Computed values

With r2SCAN meta-GGA, we obtain for a cadmium atom occupying a lithium lattice site (Cd_Li) in cation-ordered rock-salt Li3NbO4 (sublattice concentration 1/12) a calculated maximum bandgap in the neighbourhood of the Fermi energy of 2.950 eV and a calculated gap between the highest occupied and lowest unoccupied levels of 0.530 eV.
With MS-PBEl, we obtain for triclinic Cd3S4Se2Zn3 in P1 a calculated maximum bandgap in the neighbourhood of the Fermi energy of 1.618 eV and a calculated gap between the highest occupied and lowest unoccupied levels of 1.618 eV.
With r²SCAN+rVV10, we obtain for tetragonal F2Mn2OSe2Sr2 in I4/mmm a calculated maximum bandgap in the neighbourhood of the Fermi energy of 1.392 eV and a calculated gap between the highest occupied and lowest unoccupied levels of 1.392 eV.
Calculations on cubic Cs3FO4S in P-43m with DSH yield a calculated maximum bandgap in the neighbourhood of the Fermi energy of 9.178 eV and a calculated gap between the highest occupied and lowest unoccupied levels of 9.178 eV.
With HSE06 hybrid DFT, we obtain for a neutral vacancy on the indium sublattice (V_In) (site 2 of 2) in monoclinic BiIn2LaSe4 in P2/m (32-atom host supercell) a calculated maximum bandgap in the neighbourhood of the Fermi energy of 0.616 eV and a calculated gap between the highest occupied and lowest unoccupied levels of 0.000 eV.
Calculations on Y3Sc5N8 in Cm with HSE06 hybrid DFT yield a calculated maximum bandgap in the neighbourhood of the Fermi energy of 0.944 eV and a calculated gap between the highest occupied and lowest unoccupied levels of 0.944 eV.
Calculations on a selenium atom occupying an oxygen lattice site (Se_O) (site 1 of 2) in rhombohedral CaNi4O8 in R-3m (sublattice concentration 1/16) with revPBE0 yield a calculated maximum bandgap in the neighbourhood of the Fermi energy of 2.080 eV, a calculated gap between the highest occupied and lowest unoccupied levels of 2.080 eV, a total spin magnetic moment of the cell of 4 μ_B and a maximum site-projected spin moment of 1.741 μ_B.
Calculations on an indium atom occupying a zinc lattice site (In_Zn) in monoclinic ordered Mg0.75Zn0.25O in C2/c (sublattice concentration 1/4) with HSE06 hybrid DFT yield a calculated maximum bandgap in the neighbourhood of the Fermi energy of 4.167 eV and a calculated gap between the highest occupied and lowest unoccupied levels of 0.000 eV.
With SCAN+rVV10, we obtain for an antimony atom occupying a magnesium lattice site (Sb_Mg) in cubic Ba2H6Mg in Fm-3m (sublattice concentration 1/8) a calculated maximum bandgap in the neighbourhood of the Fermi energy of 1.378 eV and a calculated gap between the highest occupied and lowest unoccupied levels of 0.380 eV.
Calculations on a neutral Te interstitial in BeZnSeTe in Pmm2 (32-atom cell) with r2SCAN meta-GGA yield a calculated maximum bandgap in the neighbourhood of the Fermi energy of 1.860 eV and a calculated gap between the highest occupied and lowest unoccupied levels of 1.860 eV.
With TASK, we obtain for cubic InLiPdZr in F-43m a calculated maximum bandgap in the neighbourhood of the Fermi energy of 0.991 eV and a calculated gap between the highest occupied and lowest unoccupied levels of 0.991 eV.
Measurements on undoped BiO4P (phase not stated) find a band gap of 3.85 eV. Calculations on a silicon atom occupying a phosphorus lattice site (Si_P) in trigonal BiO4P (sublattice concentration 1/6) with HSE06 hybrid DFT yield a calculated maximum bandgap in the neighbourhood of the Fermi energy of 5.048 eV, a calculated gap between the highest occupied and lowest unoccupied levels of 0.000 eV, a total spin magnetic moment of the cell of 1 μ_B and a maximum site-projected spin moment of 0.154 μ_B.
Calculations on a phosphorus atom occupying a nitrogen lattice site (P_N) (next to 1 Al and 2 Si) in monoclinic AlN3SiSr in P21 (sublattice concentration 1/24) with HSE06 hybrid DFT yield a calculated maximum bandgap in the neighbourhood of the Fermi energy of 4.211 eV and a calculated gap between the highest occupied and lowest unoccupied levels of 4.211 eV.
With DD-RSH-CAM, we obtain for In3GaAl2Sb6 in P2 a calculated maximum bandgap in the neighbourhood of the Fermi energy of 0.786 eV and a calculated gap between the highest occupied and lowest unoccupied levels of 0.786 eV.
With r²SCAN+rVV10, we obtain for monoclinic CdCu2SSnTe3 in Cm a calculated maximum bandgap in the neighbourhood of the Fermi energy of 0.283 eV and a calculated gap between the highest occupied and lowest unoccupied levels of 0.179 eV.
Calculations on a phosphorus atom occupying a bismuth lattice site (P_Bi) (5-fold site) in monoclinic AtBi in C2/m (sublattice concentration 1/12) with r²SCAN+rVV10 yield a calculated maximum bandgap in the neighbourhood of the Fermi energy of 0.550 eV and a calculated gap between the highest occupied and lowest unoccupied levels of 0.550 eV.
In the lab, undoped As2GeZn (chalcopyrite, I-42d) shows a band gap of 1.15 eV (300 K). With HSE06 hybrid DFT, we obtain for a manganese atom occupying a germanium lattice site (Mn_Ge) in chalcopyrite As2GeZn (sublattice concentration 1/8) (remark: doubtful: the moment doesn't fit the electron count, so bands are partly filled on this k-mesh) a calculated maximum bandgap in the neighbourhood of the Fermi energy of 0.462 eV, a calculated gap between the highest occupied and lowest unoccupied levels of 0.000 eV, a total spin magnetic moment of the cell of 3.25 μ_B and a maximum site-projected spin moment of 4.061 μ_B.
Calculations on a mercury atom occupying a cadmium lattice site (Hg_Cd) (site 5 of 5) in triclinic Cd5S7Zn2 in P1 (sublattice concentration 1/10) with HISS yield a calculated maximum bandgap in the neighbourhood of the Fermi energy of 2.637 eV and a calculated gap between the highest occupied and lowest unoccupied levels of 2.637 eV.
With SCAN, we obtain for a sheet of HfS2 a calculated maximum bandgap in the neighbourhood of the Fermi energy of 1.647 eV and a calculated gap between the highest occupied and lowest unoccupied levels of 1.647 eV.
With HSE06 hybrid DFT, we obtain for trigonal ordered CdSe0.625Te0.375 in P3m1 a calculated maximum bandgap in the neighbourhood of the Fermi energy of 0.930 eV and a calculated gap between the highest occupied and lowest unoccupied levels of 0.930 eV.
Calculations on Se substituting for Cl (next to 1 V) in K2VCl3F in Immm (1 in 15) with HSE06 hybrid DFT (remark: not the ground state) yield a calculated maximum bandgap in the neighbourhood of the Fermi energy of 1.933 eV, a calculated gap between the highest occupied and lowest unoccupied levels of 1.933 eV, a total spin magnetic moment of the cell of 14 μ_B and a maximum site-projected spin moment of 2.397 μ_B.
With HSE06 hybrid DFT, we obtain for a zinc atom occupying a gallium lattice site (Zn_Ga) in cubic GaLiSi in F-43m (sublattice concentration 1/16) a calculated maximum bandgap in the neighbourhood of the Fermi energy of 0.469 eV and a calculated gap between the highest occupied and lowest unoccupied levels of 0.000 eV.
Calculations on Rh substituting for Zr in ZrGeO4 in I41/a (1 in 8) with HSE06 hybrid DFT (remark: doubtful: the cell isn't fully relaxed) yield a calculated maximum bandgap in the neighbourhood of the Fermi energy of 1.848 eV, a calculated gap between the highest occupied and lowest unoccupied levels of 1.848 eV, a total spin magnetic moment of the cell of 1 μ_B and a maximum site-projected spin moment of 0.654 μ_B.
With DD-r²SCANH, we obtain for LiNbO3-type GeO3Zn in R3c a calculated maximum bandgap in the neighbourhood of the Fermi energy of 4.761 eV and a calculated gap between the highest occupied and lowest unoccupied levels of 4.761 eV.